HSE06 gives the nitrogen-calcium pair (NO–CaGa) in monoclinic Ga2O3 (charge +3, spin 1/2, on the O site with 3 Ga at a mean 1.91 Å and the Ga site with 6 O at a mean 2.00 Å, about C1 symmetry, nucleus: Ga with 4 O at 1.77 to 2.02 Å, 2.6 Å from the atom with the most spin) a ⁶⁹Ga quadrupole coupling constant of 58.0 MHz, an asymmetry parameter η of 0.31, a net spin within the atom's Voronoi cell of 0.012 electrons, a s-orbital spin population in the atom's PAW sphere of 0.003 electrons, a PAW-sphere p spin population of the atom of 0.006 electrons and an integrated d spin density inside the atomic PAW sphere of 0.004 electrons.
DD-PBE0 on HSE06 geometries gives the nitrogen-manganese pair (N_i–Mn_Ga) in hexagonal GaN (charge +1, spin 2, about Cs symmetry, nucleus: Ga with 4 N at 1.93 to 1.96 Å, 3.22 Å from the atom with the most spin, mean of 2 alike) (remark: a state with opposed spins is lower; not HSE06's ground state) a ⁶⁹Ga quadrupole coupling constant of -6.41 MHz and a net spin within the atom's Voronoi cell of 0.009 electrons.